First-principles data

compound & space group & case & theory & remark & ω$_{max}$(Γ) [cm^-1] \\
\hline
NaHg2GaS4 & I-42m & - & GGA-PBEsol & without LO-TO splitting & 346 \\
PbB2GeO6 & R-3 & on the lattice of CaB2GeO6 & GGA-PBEsol & without LO-TO splitting & 1303 \\
LaNi2Ga2 & I4/mmm & on the lattice of LaAg2Ga2 & HSE06 & without LO-TO splitting & 200 \\
ordered In$_2$S$_{0.5}$Se$_{0.5}$ & C2/m, monoclinic & - & HSE06 & without LO-TO splitting & 168 \\
K2NaZnF6 & Fm-3m & - & GGA-PBEsol & without LO-TO splitting & 470 \\
dehydroxylated pyrophyllite (Al$_2$Si$_4$O$_{11}$) & - & +1.5% uniaxial deformation along [010] & r²SCAN+D3(BJ) & without LO-TO splitting & 1131 \\
Co$_4$HfNbSi$_4$ & Cmmm, orthorhombic & - & HSE06 & without LO-TO splitting & 543 \\
KRbNa2ZrTe4 & P2 & - & SevenNet-l3i5 (machine-learned potential) & without LO-TO splitting & 225 \\
CsAu$_2$PSe$_4$ & I222, orthorhombic & P = 1.5 GPa & HSE06 & without LO-TO splitting & 449 \\
CaCrMnP2 & I-4m2 & +3% biaxial strain in the (100) plane & r²SCAN & doubtful; without LO-TO splitting & 375 \\
GaScAg$_{2}$Se$_{2}$Te$_{2}$ & No. 5 & - & r²SCAN & without LO-TO splitting & 277 \\
Cs2LiMoF6 & Fm-3m & - & Hartree-Fock & without LO-TO splitting & 491 \\
TaMoCuPt & Pmmm, orthorhombic & - & PET-OMAD-S (machine-learned potential) & without LO-TO splitting & 220 \\
Ca$_3$GaO & Pm$\bar{3}$m, cubic & +1.6% biaxial strain parallel to (001) & LDA & doubtful: the k-mesh, or the interpolation on it, may be too coarse; without LO-TO splitting & 371 \\
Ca$_4$Cu$_3$AuGa$_2$ & Cm, monoclinic & +2% biaxial strain parallel to (001) & PET-MAD-S 1.6 (machine-learned potential) & without LO-TO splitting & 210 \\
NbRu$_2$Zn & Fm$\bar{3}$m, cubic & P = 10 GPa & PET-MAD-S 1.6 (machine-learned potential) & without LO-TO splitting & 221 \\
In5PBi2Sb2 & C2/m & - & r²SCAN & without LO-TO splitting & 211 \\
VZrTa$_2$Ge$_2$ & I4mm, tetragonal & - & GGA-PBEsol & without LO-TO splitting & 277 \\
BeCu$_2$BrCl$_3$ & Cm, monoclinic & -2.4% biaxial strain parallel to (010) & GFN1-xTB (tight binding) & without LO-TO splitting & 565 \\
YAlO$_2$S & P4mm, tetragonal & - & GGA-PBEsol & without LO-TO splitting & 639 \\
CaAg$_2$Se$_2$ & P$\bar{3}$m1, trigonal & cell parameters taken from SrAg$_2$Se$_2$ & r²SCAN & without LO-TO splitting & 170 \\
ordered Mg$_{0.25}$Cd$_{0.5}$Zn$_{0.25}$Se & Pm, monoclinic & P = 2 GPa & r²SCAN & without LO-TO splitting & 294 \\
Li$_3$Ga & Fm$\bar{3}$m, cubic & -2.4% biaxial strain parallel to (110) & GGA-PBEsol & without LO-TO splitting & 422 \\
Ca$_2$Co$_2$BSi & Immm, orthorhombic & -2% biaxial strain parallel to (100) & HSE06 & without LO-TO splitting & 868 \\
Ni$_7$Zn & Fm$\bar{3}$m, cubic & - & GGA-PBEsol & without LO-TO splitting & 314 \\
LuScB$_2$O$_6$ & R$\bar{3}$, rhombohedral & -1% uniaxial deformation along [0001] & PET-OMat-S (machine-learned potential) & without LO-TO splitting & 1200 \\
PtTe2 & P-3m1 & +1% uniaxial strain along [11-20] & GGA-PBEsol & without LO-TO splitting & 170 \\
ordered Cd$_{0.25}$Hg$_{0.5}$Zn$_{0.25}$Te & P$\bar{4}$m2, tetragonal & -2% biaxial strain parallel to (110) & r²SCAN & without LO-TO splitting & 173 \\
Cd$_2$ZnS$_2$Te & P3m1, trigonal & - & HSE06 & without LO-TO splitting & 298 \\
SrPbSO6 & P312 & - & BEEF-vdW & without LO-TO splitting & 661 \\
Ca$_3$Mg$_3$In$_2$ & P$\bar{6}$2m, hexagonal & - & PET-OMAD-S (machine-learned potential) & without LO-TO splitting & 199 \\
MgHg$_2$Zn$_3$Te$_6$ & P3m1, trigonal & - & GGA-PBEsol & without LO-TO splitting & 273 \\